Calculated properties

| formula | space group | case | functional | remark | result |
|---|---|---|---|---|---|
| AlGeTa4 | I422, no. 97 | - | HSE06 hybrid DFT | - | DOS near E_F (about ±0.4 eV) 0.448 states/eV per atom; maximum phonon frequency at Γ (simulation cell) 431.2 cm-1 |
| C3MoN3Nb5 | P3m1, no. 156 | - | TPSS | - | DOS near E_F (about ±0.4 eV) 0.384 states/eV per atom |
| Mo2Ti | Fd-3m, no. 227 | - | OFR2 | - | DOS near E_F (about ±0.4 eV) 0.661 states/eV per atom |
| FeNi2Pt | F222, no. 22 | - | r2SCAN meta-GGA | - | DOS near E_F (about ±0.4 eV) 0.745 states/eV per atom; spin polarization near the Fermi level -61.59 %; highest spin moment of any atom 3.278 μB |
| PtNi3 | R-3m | - | r2SCAN meta-GGA | - | DOS near E_F (about ±0.4 eV) 1.136 states/eV per atom; spin polarization near the Fermi level -72.10 %; highest spin moment of any atom 0.892 μB |
| NdIr2 | Fd-3m | - | PBEsol+SOC | - | DOS near E_F (about ±0.4 eV) 2.397 states/eV per atom; highest spin moment of any atom 2.915 μB; highest atom-resolved orbital moment m_L in absolute value 2.052 μB |
| CrRh2Sn | I4/mmm, no. 139 | uniaxial strain ε = +2% along [110] | HSE03 | - | DOS near E_F (about ±0.4 eV) 0.393 states/eV per atom; highest spin moment of any atom 3.538 μB; elastic strain energy 4.420 meV per atom; σ (uniaxial, tension positive) 4.401 GPa |
| AsGa3NSb | Cc, no. 9 | - | r2SCAN meta-GGA | - | DOS near E_F (about ±0.4 eV) 0.066 states/eV per atom; isotropic shear modulus μ (Hill approximation) 48.82 GPa; Hill-averaged Young's modulus 121.9 GPa; maximum phonon frequency at Γ (simulation cell) 587.8 cm-1; energy of mixing ΔE_mix (reference states: Ga3NAs2 and Ga3NSb2, both in space group Imm2) 20.32 meV per atom; Hill-averaged Poisson ratio 0.248 |
| HfRh9V2 | P-3m1, no. 164 | biaxially strained by -0.8% in the (0001) plane | r²SCAN+SOC | - | DOS near E_F (about ±0.4 eV) 0.661 states/eV per atom |
| NbMo3Se8 | P-6m2 | - | HSE06+D3(BJ) | - | DOS near E_F (about ±0.4 eV) 0.175 states/eV per atom; isotropic shear modulus μ (Hill approximation) 48.00 GPa; Hill-averaged Young's modulus 116.1 GPa; elastic stiffness c11 204.8 GPa; elastic stiffness c12 51.49 GPa; elastic stiffness c13 15.81 GPa |
| Al9Mo2Nb | Fmmm, no. 69 | - | rev-vdW-DF2 | - | DOS near E_F (about ±0.4 eV) 0.408 states/eV per atom |
| Cr2WRh9 | P-3m1 | - | HISS | doubtful: the cell isn't fully relaxed | DOS near E_F (about ±0.4 eV) 0.560 states/eV per atom; spin polarization near the Fermi level 26.89 %; highest spin moment of any atom 3.473 μB |
| NbS8Sn3 | P-3m1, no. 164 | at p = 1 GPa | mBEEF | - | DOS near E_F (about ±0.4 eV) 0.289 states/eV per atom |
| C3HfNbV | P-3m1, no. 164 | - | HISS+SOC | - | DOS near E_F (about ±0.4 eV) 0.246 states/eV per atom |
| Co2NbTi8V | I4/mmm, no. 139 | biaxially strained by +3% in the (001) plane | DFT (PBEsol) | - | DOS near E_F (about ±0.4 eV) 1.588 states/eV per atom; elastic strain energy 14.94 meV per atom; average of the two in-plane principal stresses (tension taken as positive) 4.921 GPa |
| Mg4Ga4P3N | I4mm | - | DFT (PBEsol) | - | DOS near E_F (about ±0.4 eV) 0.254 states/eV per atom; maximum phonon frequency at Γ (simulation cell) 671.3 cm-1 |